{"compound": "Sr₂NiIr₃Ga₄", "space_group": "P4̄m2, no. 115", "method": "DFT (r2SCAN)", "field gradient Vzz (Ni) [×10²¹ V/m²]": 0.37}
{"compound": "Y₃PdPt₂In₃", "space_group": "P6̄2m, no. 189", "method": "DFT (r2SCAN)", "field gradient Vzz (Pt) [×10²¹ V/m²]": 40.8, "field gradient's asymmetry (Pt)": 0.00}